1. monoclinic HfO<sub>2</sub> (#14), pair made of In replacing Hf and Ta replacing Hf (InHf–TaHf), charge +1, spin 1/2, about C1 symmetry, nucleus: O with 3 Hf at 2.04 to 2.19 Å, 2.7 Å from the atom with the most spin: HSE06 isotropic ¹⁷O hyperfine constant A<sub>iso</sub> -11.5 MHz, axial component of the ¹⁷O hyperfine tensor, (A∥ − A<sub>iso</sub>)/2 -10.7 MHz, ∫(ρ↑ − ρ↓) dV over the atom's Voronoi cell 0.061 electrons, N<sub>s</sub>↑ − N<sub>s</sub>↓ in the atom's PAW sphere 0.002 electrons, p-projected spin magnetization within the atom's PAW sphere 0.056 electrons